Simulation summary

We ran GGA-PBEsol on AlNbO4 (aluminum niobium oxide) (P-4m2) (remark: doubtful) and found that its effective mass of electrons is 0.70 m_0.